{"formula": "biaxially strained (−3.0%) clean Si(001)-(2×1)", "case": "reaction SiH2Cl2(g) → SiHCl2* + H* (dissociative adsorption) at the two atoms of one dimer (bare Si and bare Si), 2.22 nm² cell", "xc": "r2SCAN+rVV10", "TS distance between the two Si atoms that become bonded [Å]": 2.79, "R(H-Si) in the transition-state geometry, new bond [Å]": 1.65, "d(Si–H) at the TS (bond cleaved) [Å]": 1.64, "lower bound on the imaginary vibrational wavenumber of the transition state [cm^-1]": 77}